Cs2Au4CdS4 (Ibam)
functional: vdW-DF-cx
hole effective mass m_h* harmonically averaged over directions: 1.683 m_0

low cristobalite (silica)
functional: DFT-PBE
energy relative to the C2 phase: -38.20 meV atom⁻¹

PtNiCu (P3m1)
functional: DFT-r2SCAN
magnetic moment per atom: 0.30 μB/atom

C3Si (P-4m2), -1% biaxial strain in the (001) plane
functional: GFN1-xTB (tight binding)
E_strained − E_unstrained: 2.826 meV atom⁻¹
avg. in-plane stress (+ = tension): -5.590 GPa

cubic sodium tantalate (Pm-3m)
functional: HSE06@PBE
computed lowest direct band-gap energy E_dir: 4.803 eV
measured: NaTaO3 (orthorhombic, Pnma): band gap 4.1 eV (direct)

Mg3SSeTe (P3m1), +1% uniaxial strain along [11-20]
functional: HSE06@PBE
computed lowest direct band-gap energy E_dir: 2.137 eV

TiNbN2 (P4/mmm), at the lattice parameters of ZrNbN2
functional: LAK
remark: doubtful
average Fermi velocity: 6.885 10⁵ m/s

germanium selenide, nanosheet
functional: PET-OMat-S (machine-learned potential)
lowest zone-centre optic mode frequency (negative when imaginary): 69.12 cm^-1

AlGa5Se6, nanosheet, under an in-plane biaxial strain of -1.5%
functional: HSE06@PBE
computed band gap: 3.07 eV

Ga2Al2P3As (Pm)
functional: PBE0@PBE
computed lowest direct band-gap energy E_dir: 2.715 eV

Sn3STe2 (P-3m1)
functional: DFT-PBE
lowest zone-centre optic mode frequency (negative when imaginary): -63.53 cm^-1

CaMgGe (F-43m), biaxially strained by -1% in the (111) plane
functional: DFT-r2SCAN
V/N: 25.5 A^3/atom

Ga3PAs2 (P3m1)
functional: PET-OMat-S (machine-learned potential)
formation energy per atom: -0.35 eV/atom

Co3Au3Sn2 (R3m)
functional: DFT-PBEsol
density of states N(E) averaged over approximately E_F ± 0.2 eV: 0.829 states/eV per atom
DOS spin polarization near E_F: -48.94 %
largest on-site spin moment: 1.583 Bohr magnetons

TiO2 (P3121), +1% uniaxial strain along [0001], other dimensions held
functional: WC
remark: doubtful
hole effective mass m_h* harmonically averaged over directions: 1.628 m_0
measured: unstrained TiO2 (anatase, I41/amd): hole mass 0.8 m_e

AuSbS2 (C2/m), under 1 GPa
functional: DFT-PBE
cell length a: 6.969 angstrom
b: 3.872 angstrom
lattice constant c: 7.369 angstrom
theoretical density: 7.372 g/cm3
⟨d_NN⟩: 2.635 angstrom
shortest Au–neighbor distance in the first coordination shell: 2.585 angstrom

SnGeCS (R3m), under 8 GPa
functional: DFT-PBEsol
volume change: -9.390 %

ScAl2N3 (P63mc), at the lattice parameters of GaAl2N3
functional: DFT-r2SCAN
hole effective mass m_h* harmonically averaged over directions: 1.714 m_0

SmAgGa3 (I-4m2)
functional: DFT-PBE
formation energy per atom: -0.44 eV/atom

PtCdSeTe (P4/mmm)
functional: r²SCAN+SOC
remark: doubtful
average Fermi velocity: 9.377 10⁵ m/s

Cd2ZnS2Se (I-4m2), biaxially strained by -1% in the (001) plane
functional: PBE0@PBE
computed band gap: 2.70 eV

Ta5W2C7 (R-3m), uniaxial strain ε = -1% along [1-100]
functional: PET-OMat-S (machine-learned potential)
E_strained − E_unstrained: 1.225 meV atom⁻¹
stress along the uniaxial loading direction (positive for tension): -3.791 GPa

CuAu-ordered InGaSb2
functional: SevenNet-0 (machine-learned potential)
V/N: 33.3 A^3/atom

MnZnSe2 (P-3m1)
functional: DFT-HSE06
largest on-site spin moment: 4.453 Bohr magnetons